First-principles data

rev-vdW-DF2 gives Al2B2N3P (space group Pmm2) a volume of 11.7 Å³/atom.